DFT results

At the r2SCAN on HSE06 geometries level, a nearest-neighbor V_Ga–H_i pair in gallium nitride (GaN) (charge 0, spin 1, about Cs symmetry, nucleus: N with 3 Ga at 1.88 to 1.89 Å, 3.41 Å from the atom with the most spin) shows a ¹⁴N nuclear quadrupole coupling constant of -0.58 MHz and a ∫(ρ↑ − ρ↓) dV over the atom's Voronoi cell of 0.186 electrons.
According to r2SCAN+rVV10, the reaction HfCl4 → HfCl3* + Cl* at a full inhibitor layer of butylphosphonic acid (bound by BuPO3H2 → PC4H10O3* + ½ H2; 5.7 per nm²), less one molecule per cell, on bare Ru(0001) surface (A = 1.57 nm² per cell) (remark: not checked against measurements; the inhibitors move aside, over an unknown barrier; the reference layer relaxed to a lower form; the top may be a constrained point on the way into the layer) has a transition-state level, with the zero of energy at the separated reactants of 1.10 eV and a shift of the transition-state energy by the inhibitor, inhibited less uninhibited surface, each at its best site of 3.92 eV.
According to r2SCAN+rVV10, wurtzite-type GaN with calcium substituted on 16.7% and titanium on 16.7% of the cation sites (σ = 0, single SQS configuration, Ga32Ca8Ti8N48) has a Bader charge of Ga (average) of 1.64 e, a Bader charge of Ca (average) of 1.45 e, a Bader charge of Ti (average) of 2.02 e and a Bader charge of N (average) of -1.67 e.
At the HSE06 level, polar orthorhombic (Pca21) Hf0.5Zr0.5O2 with Lu on 6.25% of the cation sites and Ta on 6.25% of the cation sites (stress-free, one quasi-random Hf14Zr14Lu2Ta2O64 cell, single domain, axis 1 the long one and 3 along the polarization as counted from fluorite) (remark: not checked against measurements) shows an elastic constant C44 of 93 GPa, an elastic constant C55 of 85 GPa and an elastic constant C66 of 126 GPa.